DFT results

* ZrSi$_2$O$_6$(110) slab [C2/c, monoclinic], outermost layer O, subsurface ZrO: DFT-r2SCAN filled surface states above valence top 0.33 eV, tensile surface stress averaged over directions 2.2 N/m